Simulation summary

Co₃Pd [Pmm2], Ag_Pd, 1 in 8 by DFT-LDA → substitution energy 1.05 eV